{"formula": "Heusler AlCu2Ti", "case": "uniaxial strain ε = -3% along [110]", "xc": "HISS", "lowest zone-center optical phonon frequency (negative if imaginary) [cm^-1]": 147.8}